Simulation summary

| Formula | Symmetry | System | lab value | Functional | Result |
|---|---|---|---|---|---|
| HfIn4C4 | P-3m1 | - | - | r2SCAN meta-GGA | bulk modulus 123 GPa |
| DyAlCO | P63mc | - | - | r2SCAN meta-GGA | formation energy -1.9 eV per atom |
| monoclinic zinc diarsenide | - | - | density 5.08 g/cm³ | r2SCAN meta-GGA | density 5.12 g/cm³; energy above competing phases -92 meV/atom; cohesive energy 2.62 eV/atom |
| ordered In₀.₇₅Al₀.₂₅As | P4̄3m, no. 215 | - | - | Meep, on r2SCAN+rVV10 with the gap of HSE06 | wire-grid extinction ratio at 193 nm 20.1 dB; wire-grid transmittance at 193 nm 34 % |
| AlCdSbTe | Pca2₁, no. 29 | - | - | r2SCAN meta-GGA | formation energy -0.4 eV per atom |
| ScAsO₃ | R3m, no. 160 | - | - | G0W0 from r2SCAN, before the exciton | calculated band gap by G0W0, before the exciton 6.41 eV |
| In₂K₂Te₃ | C2/m, no. 12 | - | - | r2SCAN+rVV10 | largest acousto-optic figure of merit for longitudinal sound 28.80 10⁻¹⁵ s³/kg; largest Brillouin figure n⁷p²/ρv 699.6 10⁻⁹ m² s/kg; change of the mean refractive index with pressure 24.94 10⁻³ per GPa; largest stress-optic coefficient 32.72 per TPa |
| kyanite (Al₂SiO₅) | P1̄, no. 2 | - | band gap 9.4 eV (kyanite, 300 K, normal-incidence specular reflectance) | DD-RSH-CAM | calculated band gap 9.9 eV |
| chalcopyrite ZnSnP2 | I-42d | - | band gap 1.45 eV (chalcopyrite, 300 K, direct, undoped) | DD-RSH-CAM with spin-orbit coupling | calculated band gap 1.8 eV |
| In2SnO5 | I41/amd | (110) surface | - | r2SCAN meta-GGA | surface energy 1.2 J/m² |
| CdRh₂Th₂ | P4/mbm, no. 127 | (211) facet | - | r2SCAN+rVV10 | surface energy 1.5 J/m² |
| Sn₂Hg₂Sb₃As | C2, no. 5 | - | - | r2SCAN+rVV10 | volume 33 Å³ per atom |